At the r2SCAN+D3(BJ) level, VSe2 (space group C2/m) shows an average volume per atom of 19.4 A^3/atom.
According to LDA, RbUCuS3 (space group Cmcm, no. 63) has a DOS near E_F (about ±0.4 eV) of 1.050 states/eV per atom, a spin polarization P close to the Fermi level of 95.46 % and a maximum site-projected spin moment of 1.757 μB.
At the r2SCAN level, Zr2BTe (space group P6_3/mmc, no. 194) shows a ΔE_f of -0.95 eV per atom.
At the r2SCAN level, the (001) ZnSi2O5 surface (space group Cmcm, no. 63) (thickness t = 4.9 Å) shows a theoretical bandgap of 3.43 eV.
At the HSE06 level, the (010) surface of InBi (space group Pmmn) (11.3 Å film) (remark: doubtful) shows a DOS near E_F (about ±0.2 eV) of 0.467 states/eV per atom.
According to HSE06, a neutral vacancy on the As sublattice (site 5 of 5) in InGa6As5Sb2 (space group Imm2, no. 44) (28-atom cell, chemical potentials of the pure elements) (remark: doubtful: it includes the strain energy of another functional's geometry) has an energy of formation of 3.36 eV.
At the r2SCAN+SOC level, the (110) surface of TiV2Mo (space group Fm-3m) (4.3 Å film) shows a DOS near E_F (about ±0.2 eV) of 1.530 states/eV per atom.
At the HSE06 level, the (001) TaPt2 surface (space group Pnma, no. 62) (thickness t = 12.8 Å) shows a workfunction of 4.05 eV.